{"formula": "triclinic Li5Nb6O18", "sg": "P1", "xc": "r2SCAN", "crystal density [g/cm^3]": 4.57, "energy above the convex hull of competing phases [meV atom⁻¹]": 54, "cohesive energy of the solid [eV/atom]": 6.08}